Simulation summary

We ran HSE on Hg replacing In in bixbyite diindium trioxide (charge 0, spin 1/2, on the In site with 6 O at a mean 2.19 Å, about C2 symmetry, nucleus: Hg with 4 O at 2.13 to 2.25 Å, part of the defect, 2.13 Å from the atom with the most spin) (remark: the isotropic part lacks core polarization) and found that its principal ¹⁹⁹Hg hyperfine value (smallest in size) is -2396 MHz, its principal ¹⁹⁹Hg hyperfine value (middle in size) is -2399 MHz and its principal ¹⁹⁹Hg hyperfine value (largest in size) is -2791 MHz. We ran HSE on Hg replacing Sn in rutile tin(IV) oxide in P4₂/mnm, No. 136 (charge +1, spin 1/2, about C2h symmetry, nucleus: Hg with 6 O at 2.04 to 2.21 Å, part of the defect, 2.21 Å from the atom with the most spin) (remark: the isotropic part lacks core polarization) and found that its principal ¹⁹⁹Hg hyperfine value (smallest in size) is -949 MHz, its principal ¹⁹⁹Hg hyperfine value (middle in size) is -1224 MHz and its principal ¹⁹⁹Hg hyperfine value (largest in size) is -1233 MHz.